Calculated properties

Task: estimate the PET-OMat-S (machine-learned potential) result for monoclinic ordered Ge0.5Si0.5O2 in C2 (-0.5% uniaxial strain along [001]).
Answer: V/N 16.2 Å³ per atom

Q: What does PET-OMAD-S (machine-learned potential) give for GePb5C5Sn in Cm (+2% biaxial strain in the (001) plane)?
A: The V/N is 20.3 Å³ per atom.